Task: estimate the PBE0-D3(BJ) on r2SCAN+rVV10 geometries result for the reaction Si-C + H2O → Si-OH + H-C of one molecule with one Si-C bond in amorphous SiC:H with a hydrogen content of 42 at.% (simulation cell Si₄₀C₄₄H₆₀) (at one 1.86 Å bond picked as typical, with the attacked Si bonded to 1 H and 3 C, and the leaving C to 4 Si at angles of 95°, 104° and 109° to the bond) (remark: the same calculation in r2SCAN+rVV10 missed its lab check on reaction energies; the glass is a bond-switching model).
Answer: ΔE_rxn (vs. free molecule + empty glass, negative = favourable) 0.70 eV

Q: What does HISS give for a stack of SiO2 on the polar faces of 4H-SiC (interface 2, the C face, (000-1), of 4H-SiC against SiO2) (remark: one small model of the interface; the same calculation in HSE06 missed its lab check)?
A: The valence band offset (VBM of 4H-SiC less that of amorphous SiO2) is 2.66 eV and the conduction band offset (CBM of amorphous SiO2 less that of 4H-SiC) is 2.21 eV.

Q: What does HSE06 give for O vacancy in the vicinity of the a-Al₂O₃/a-ZrO₂ interface (4.2 Å into the amorphous Al2O3 from interface 2, at a site bonded to 3 Al) (remark: one site in one model; a metastable level; this method missed its lab check)?
A: The +1/0 CTL referenced to the VBM of amorphous ZrO₂ is 3.39 eV, the (+1/0) charge transition level below the CBM of amorphous ZrO₂ is 1.67 eV, the +1/0 CTL referenced to the VBM of amorphous Al₂O₃ is 3.14 eV and the (+1/0) charge transition level below the CBM of amorphous Al₂O₃ is 2.30 eV.

Task: estimate the rev-vdW-DF2//r2SCAN+rVV10 result for the etch step *NbCl3 + *Cl → NbCl4(g) (the Nb is an adatom, and takes Cl from the terrace) on Nb(110) with 0.8 Cl per nm² on its terrace (1.23 nm² cell) (remark: not checked against measurements).
Answer: ΔE_r for forming the adsorbed products, before they desorb 0.34 eV and reaction energy to the adsorbed product in its most stable configuration found 0.16 eV

Task: estimate the r2SCAN ΔSCF result for a nitrogen substitutional on oxygen paired with a fluorine substitutional on oxygen (N(O)–F(O)) in baddeleyite (zirconium(IV) oxide) (charge 0, on the O site with 3 Zr at 2.05 to 2.16 Å and the O site with 4 Zr at 2.15 to 2.27 Å, atom: Zr with 5 O at 2.06 to 2.26 Å, 1 N at 2.12 Å and 1 F at 2.32 Å, 2.1 Å from the defect) (remark: such values missed their lab check, which had only other elements).
Answer: Zr 3d binding energy shift with respect to the pristine bulk -0.29 eV, initial-state Zr 3d binding-energy shift with respect to the pristine crystal -0.17 eV and final-state term of the Zr 3d CLS (referenced to the defect-free bulk) -0.12 eV

Task: estimate the rev-vdW-DF2 result for B_Ta in ε-TaN(101̄1) (N termination, site depth 0.6 Å) (B relaxes off the site).
Answer: B height above the topmost atoms of the clean surface -1.18 Å, off-site relaxation distance of boron 1.11 Å, B–N NN distance 1.44 Å, Bader charge on B 1.16 e and maximum displacement of the host atoms 0.24 Å

Q: What does r2SCAN-D4//PBE0-D3(BJ) give for the gas-phase reaction SiF3(OiPr) → SiF3(OH) + propene (remark: not checked against measurements)?
A: The ΔH_298K for the reaction is 66.9 kJ/mol.

Q: What does HSE06 on r2SCAN+rVV10 geometries give for 2H-stacked MoSe₂ (P63/mmc) in which chlorine substitutes for 2.08% of the selenium atoms (impurity density 6.7×10²⁰ cm⁻³) (bulk layered crystal, periodic array of neutral dopants, at the undoped r2SCAN+rVV10 lattice, no spin-orbit coupling) (remark: not checked against measurements; its carriers are neither clearly free nor bound)?
A: The energy of the conduction valley at 0.25 of the way from K to H relative to the band edge (undoped host) is 0.170 eV, the depth of the valence valley at K below the valence band edge (undoped host) is 0.272 eV and the change on doping in the depth of the valence valley at K below the valence band edge is -0.010 eV.

Q: What does HSE06 on r2SCAN geometries give for a Ga atom (bonded to 4 O and 1 H; to 5 O without the defect; 1.80 Å from the defect) at an O vacancy holding one H (charge -1; as H on metal; the missing O was bonded to 4 Ga; nearest metals Ga at 1.7 Å, Ga at 2.0 Å, Ga at 2.2 Å, Ga at 2.2 Å and Ga at 3.3 Å) in a-InGaO (In:Ga = 1:2) (remark: such values missed their lab check; a learned potential made the glass; it may ionize in a larger cell; metals trap two of the electrons, and in HSE06 such forms are almost never as stable as charge +1)?
A: The ⁷¹Ga C_Q is 15.3 MHz.

Task: estimate the r2SCAN result for an In atom (neighbours O at 2.12, 2.18, 2.23, 2.28 and 2.30 Å; H at 1.91 Å; nearest metal In at 3.15 Å; 1.91 Å from the defect) at interstitial H (charge -1; as H on metal; nearest metals In at 1.9 Å, In at 1.9 Å, In at 3.0 Å, In at 3.1 Å and In at 3.4 Å) in a-InZnO (In:Zn = 2:1) (remark: such values missed their lab check, which had only other elements; a learned potential made the glass; the structure isn't a minimum in HSE06; usually not the lowest form at this charge).
Answer: ¹¹⁵In nuclear quadrupole coupling constant (C_Q) -225 MHz and electric-field-gradient (EFG) asymmetry η 0.23

Q: What does ωB97M-V//r2SCAN+rVV10 with a CCSD(T) cluster correction give for the reaction Si-H* + ZrCl4 → Si-ZrCl3* + HCl (ligand exchange on a hydrogen-ended surface) on dimerized Si(100)-(2×1), θ(H) = 1 ML, one H on every dimer atom (1.18 nm² cell) (remark: not checked against measurements)?
A: The adsorption energy before reaction (negative if bound) is -0.58 eV, the energy of the separated products relative to the separated reactants is 1.29 eV, the energy change from separated reactants to products still adsorbed on the surface is 0.92 eV and the energy cost of desorbing the gaseous product from the surface is 0.37 eV.

Q: What does ωB97M-V//ωB97X-D3(BJ) give for the gas-phase dissociation TeH(SMe)⁻ → Te(SMe)⁻ + H (remark: not checked against measurements)?
A: The dissociation energy (T = 0 K) is 1.43 eV.